First-principles data

AsN₂Zr₂ (space group I4/mmm), pressurized to 2 GPa / PET-OMat-S (machine-learned potential) / lowest optical phonon frequency at Γ (imaginary shown as negative) 39.33 1/cm
YScN₂ (yttrium scandium nitride) (space group P4/mmm) / r2SCAN meta-GGA / ΔHf -2.0 eV atom⁻¹
MoSSe, ultrathin sheet / r2SCAN meta-GGA / electron band mass 0.47 m0
SiSe₂ (silicon diselenide) (space group Ibam), +1.5% (100) biaxial strain / HSE06@PBE / calculated direct band gap 2.796 eV